Simulation summary

r²SCAN run on BaMgRhSi (P4/nmm) finished: principal component of the electric field gradient at the barium site = -12.5 ×10²¹ V/m², Ba-site field-gradient asymmetry parameter = 0.00, magnitude of C_Q(Ba) = 71.1 MHz, highest ν_NQR(Ba) = 35.6 MHz, principal component of the electric field gradient at the magnesium site = 0.45 ×10²¹ V/m², Mg-site field-gradient asymmetry parameter = 0.00